First-principles data

| compound | symmetry | case | functional | theoretical bandgap energy [eV] | lab value |
|---|---|---|---|---|---|
| Zn3SeS2 | Cc | - | r²SCAN | 2.4 | - |
| ordered ScSe0.5Te0.5 | C2/m | - | LDA | 0.0 | - |
| Ti4SnN2O | P-6m2 | - | HSE06 | 0.0 | - |
| CuTa2Sb3 | P-4m2 | on the lattice of CuZr2Sb3 | HSE06 | 0.0 | - |
| wurtzite CdSe | P63mc | -1% uniaxial strain along [1-100] | HSE06 | 1.5 | unstrained CdSe (P63mc): band gap = 1.74 eV (300 K) |
| LaSeBr | P4/nmm | - | HSE06+D3 | 1.6 | - |
| NbTa2Mo3 | Amm2 | on the lattice of NbW2Mo3 | HSE06 | 0.0 | - |
| HfAgSn | P63mc | - | BLYP | 0.0 | - |
| CaAuAs | P-6m2 | - | GW (G₀W₀@PBE) | 0.0 | - |
| LaAg5 | P6/mmm | - | vdW-DF3-opt1 | 0.0 | - |
| Sc2Ag3 | I4/mmm | at 2.5 GPa | mBEEF | 0.0 | - |
| CsScO2 | P63/mmc | - | HSE06 | 3.8 | - |
| ordered In0.5Al0.5P | Pmmn | - | PBEsol | 0.0 | In0.5Al0.5P (alloy, F-43m): smallest direct gap = 2.61 eV (film, 6e+17 carriers per cm³, p-type cladding layer in laser structure, photoreflectance) |
| GeSi2 | I41/amd | +2% uniaxial strain along [100] | HSE06 | 0.9 | - |
| Na2ScAsS4 | P2/m | on the lattice of Na2ScSbS4 | r²SCAN | 1.7 | - |
| Mg3Pb4S7 | R-3m | - | PBEsol | 0.0 | - |
| NaSbTi2O6 | C2/m | - | HSE06 | 3.1 | - |
| BeInAlSe3S | P1 | - | r²SCAN | 2.2 | - |
| BeZn3Te4 | P-43m | -1.5% biaxial strain in the (001) plane | CAM-B3LYP | 5.2 | - |
| AgAl2AsSe2 | I-4m2 | - | LC-ωPBE | 6.8 | - |
| ordered In0.125Al0.875As0.625P0.375 | R3m | - | HSE06 | 1.4 | - |
| MgTaAu2 | Pmmm | on the lattice of MgTaIr2 | HSE06 | 0.0 | - |
| ZrMoC | P31m | on the lattice of TiMoC | WC | 0.0 | - |
| Ni5SbTe2 | I4/mmm | at 8 GPa | HSE06 | 0.0 | - |
| V3B4 | Immm | -1% uniaxial strain along [100] | r²SCAN | 0.0 | - |
| MoNbS2Se2 | Amm2 | - | HSE03 | 0.0 | - |
| ordered Cd0.5Zn0.5S0.75Te0.25 | R3m | - | HSE06 | 0.5 | - |
| ScCu2 | P6/mmm | on the lattice of ScZn2 | HSE06 | 0.0 | - |
| MnFe | P-6m2 | - | LDA | 0.0 | - |
| Zn3SbI3 | Pm | - | PBEsol+U | 1.0 | - |
| CaZnCdGaAl | C2 | - | r²SCAN+D3(BJ)-ATM | 0.0 | - |
| TaPt | P4/nmm | -1.5% biaxial strain in the (100) plane | r²SCAN | 0.0 | unstrained TaPt (phase not stated): band gap = 0 eV (a metal, no gap) |